{"compound": "Nb(110) surface carrying 13.0 adsorbed iodine atoms per nm², with no termination before adsorption", "system": "surface area of 0.92 nm² per cell", "method": "r²SCAN+rVV10", "remark": "a rebuilt layer, which a real surface needn't reach; from a provisional projection", "initial-state average ICOHP of the back bonds to Nb left unbroken, for surface Nb that gains 1 added I neighbors [eV]": -1.97, "bond-averaged ICOHP for intact back bonds from surface Nb with 1 added I to neighboring Nb, after modification [eV]": -2.00}
{"compound": "amorphous Ga-Zn mixed oxide with a molar Ga-to-Zn ratio of 2:1", "system": "Ga atom (bonded to 5 O; to 4 O without the defect; 3.29 Å from the defect) at an O vacancy (charge +2; the missing O was bonded to 2 Ga and 1 Zn; nearest metals Ga at 1.9 Å, Ga at 2.0 Å, Zn at 2.0 Å, Zn at 3.2 Å and Ga at 3.3 Å)", "method": "LAK on r²SCAN geometries", "remark": "such values missed their lab check; a learned potential made the glass; includes a lasting rearrangement of the glass", "⁷¹Ga quadrupolar coupling constant C_Q [MHz]": -10.8}
{"compound": "aqueous cleavage of the Si-Si bond of SiH(OSiH3)2-SiH3 (a cluster model of silicon's native oxide) by HF with H3O⁺", "system": "1 M pre-complexed etchant, +3 explicit H2O, associative route", "method": "ωB97M-V/C-PCM//B3LYP-D4", "remark": "this method missed its lab check", "Gibbs free energy of the reactant complex relative to the separated reactants at 25 °C [kJ/mol]": 42.3, "Gibbs free energy of the first transition state (Si-F bond formation and 2 H transfers) relative to the separated reactants at 25 °C [kJ/mol]": 77.1, "free energy of the adduct intermediate relative to the isolated reactants at 25 °C [kJ/mol]": 76.9, "free energy of the second transition state (Si–Si bond breaking with hydrogen transfer) with respect to the isolated reactants at 25 °C [kJ/mol]": 146.0, "Gibbs free energy change from the separated reactants to the product complex at 25 °C [kJ/mol]": -108.8}
{"compound": "4H-carborundum", "system": "Zn substitutional on C, 4H, hexagonal C site, charge state -1, 1 unpaired electron", "method": "r²SCAN + T-matrix", "remark": "not checked against measurements; the defect's scattering is probably a little low; a charged defect's resonance can depend on the cell's size; leaves out scattering by the defect's spin or reorientation; rough, as its electronic state depends on the k-points", "f_res,min from the phonon scattering phase shifts, sharp or broad resonance [THz]": 4.0}
{"compound": "monoclinic hafnium(IV) oxide", "system": "La substitutional on Hf adjacent to a La substitutional on Hf, charge -1, spin 1/2, about C1 symmetry, nucleus: O with 3 Hf at 2.06 to 2.13 Å, 2.51 Å from the atom with the most spin", "method": "PBEsol on HSE06 geometries", "remark": "this charge is never the stable one; the sign means little, as η is near 1", "¹⁷O quadrupolar coupling constant C_Q [MHz]": -1.52}
{"compound": "the aqueous cleavage of the Si-N bond of SiF3-N(SiH3)2 (a cluster model of silicon nitride) by OH⁻", "system": "4 further explicit waters, etchant at 1 mol/L, associative path", "method": "ωB97M-V/SMD//B3LYP-D4", "remark": "this method missed its lab check", "electronic energy of the entrance-channel complex relative to the separated-reactant asymptote [kJ/mol]": -27.3, "electronic energy of TS2 (2 H transfers) relative to the separated reactants [kJ/mol]": -61.1, "INT2 (adduct) electronic energy relative to infinitely separated reactants [kJ/mol]": -160.2, "TS3 ΔE_el vs. isolated reactants (Si-N breaking, 2 H transfers) [kJ/mol]": -64.9, "product complex (PC) electronic energy relative to infinitely separated reactants [kJ/mol]": -176.0}
{"compound": "shorted metal-ferroelectric-metal structure of Pca2_1 Hf₀.₅Zr₀.₅O₂(001) with Ta-terminated TaN(111) as top and bottom electrodes", "system": "8 cation planes thick, ordered alloy, rock-salt TaN strained to fit the film, abrupt single-domain model, polarization counted from cubic fluorite, with 1/2 O removed and 1/2 N added for each outermost cation at its top interface", "method": "TASK on r²SCAN+rVV10 geometries", "remark": "not checked against measurements; an electrode reconstructed; a band edge is near the Fermi level in r2SCAN+rVV10, so carriers may spill into the film; electrons in the film probably pin an interface's barrier", "ΔΦ_Bn (mean of top and bottom interfaces, up minus down polarization) [eV]": -1.24}
{"compound": "hexagonal lanthanum sesquioxide", "space_group": "P3̄m1", "system": "Sc substitutional on La, charge -1, spin 1/2, about Cs symmetry, nucleus: Sc with 4 O at 2.00 to 2.02 Å, part of the defect, 3.52 Å from the atom with the most spin", "method": "hybrid DFT (HSE06)", "remark": "not checked against measurements; the cell is far too small for this state", "⁴⁵Sc quadrupolar coupling constant C_Q [MHz]": -32.8, "quadrupolar asymmetry parameter η_Q": 0.05}
{"compound": "GaN(112̄0) (clean surface)", "system": "reaction B(C2H5)3(g) → B(C2H5)2* + C2H5* (dissociative adsorption; B(C2H5)2 goes to the N atom and C2H5 to the Ga atom) at two bonded surface atoms (bare Ga and bare N), in-plane supercell area of 1.14 nm²", "method": "r²SCAN+rVV10", "remark": "its k-points omit Γ, so the gap may be too wide", "highest occupied level of the slab relative to the vacuum level before the reaction [eV]": -6.20, "vacuum-referenced LUMO level of the slab prior to the reaction [eV]": -3.12}
{"compound": "SiO₂/4H-SiC(112̄0) interface with one nearby Si atom replaced by C", "system": "2.0 Å into the amorphous SiO2 from interface 2, at a site bonded to 1 C + 3 O, Fermi level at the VBM of 4H-SiC, against graphite and Si", "method": "hybrid DFT (HSE06)", "remark": "one site in one model; includes a wider rearrangement of the stack; its depth differs with its charge; not checked against measurements", "E^f (q = +2) [eV]": 5.66}
{"compound": "amorphous Ga-Zn mixed oxide with a molar Ga-to-Zn ratio of 1:2", "system": "H atom (neighbours Zn at 1.66 Å (which has 3 O), Ga at 1.72 Å (5 O); nearest O at 2.53 and 2.60 Å) at interstitial H (charge -1; as H on metal; nearest metals Zn at 1.7 Å, Ga at 1.7 Å, Zn at 2.7 Å, Zn at 3.0 Å and Zn at 3.1 Å)", "method": "HSE06 on r²SCAN geometries", "remark": "such values missed their lab check, which had only other elements; a learned potential made the glass; usually not the lowest form at this charge", "NQCC C_Q for ²H [MHz]": 0.076, "η_Q": 0.23}
{"compound": "MgZnO2 (Pmc21) with In on 3.12% of the Zn sites (6.6×10²⁰ cm⁻³)", "system": "ordered alloy, periodic array of neutral dopants, at the undoped r2SCAN lattice, no spin-orbit coupling", "method": "LAK on r²SCAN geometries", "remark": "the same calculation in HSE06 missed its lab check", "theoretical bandgap shift of the undoped host with the same number of added electrons and a uniform compensating background [eV]": -0.004, "absorption-edge blueshift for the pristine host with as many added electrons and a uniform compensating background [eV]": 0.742, "m*_e,opt of the undoped host at matched carrier density with jellium compensation [m0]": 0.440, "unscreened ω_p of the jellium-compensated pristine host at equal electron concentration [eV]": 1.44}
{"compound": "beta-trisilicon tetranitride", "space_group": "P6₃/m", "system": "Si antisite on the N site adjacent to interstitial H, at the N site with 3 Si neighbors (average distance 1.74 Å), spin moment 0 μB in the +2 charge state and 1 μB in the +1 charge state, with the +2 charge state in a metastable structure", "method": "DD-r²SCAN", "remark": "one charge is never the lowest (negative U); the pair isn't bound at some charges; such values missed their lab check", "E_rel (q = +2, from the q = +1 geometry) [eV]": 1.45, "S (q = +2, from the q = +1 geometry)": 31, "effective phonon energy at charge +2, +2/+1 configuration coordinate [meV]": 43, "E_rel (q = +1, from the q = +2 geometry) [eV]": 1.78, "S (q = +1, from the q = +2 geometry)": 41, "effective phonon energy at charge +1, +2/+1 configuration coordinate [meV]": 40}
{"compound": "gas-phase dissociation Ta(NtBu)(OH) → Ta(OH) + NtBu", "method": "CCSD(T)//ωB97X-D3(BJ)", "remark": "not checked against measurements; spin-contaminated", "bond dissociation energy (BDE) at 0 K [eV]": 6.24}
{"compound": "GaAs (gallium monoarsenide)", "system": "As antisite on the Ga site adjacent to a Zn substitutional on Ga, charge -1, atom: Zn with 4 As at 2.43 to 2.46 Å, part of the defect", "method": "PBEsol ΔSCF on r²SCAN geometries", "remark": "such values missed their lab check, which had only other elements; one k-point can split like atoms by about 0.3 eV", "ΔE_B(Zn 2p) relative to Zn_Ga (q = -1) [eV]": 0.08}
{"compound": "MoC (molybdenum monocarbide)", "space_group": "P6̄m2", "system": "Zr dissolved, chemical-potential range limited by precipitation of the pure elements or by vacancies forming spontaneously, without other compounds as competing phases", "method": "DFT (r2SCAN)", "remark": "this method missed its lab check", "equilibrium activation energy for diffusion by the Mo vacancy mechanism, relative to its most stable site (Mo-rich limit) [eV]": 8.48, "C-rich equilibrium activation enthalpy of diffusion via V_Mo, with its most stable site as the zero of energy [eV]": 8.05}